At the BEEF-vdW level, MoPd4 in R-3m shows a density of states within about 0.2 eV of the Fermi level of 1.381 states/eV per atom.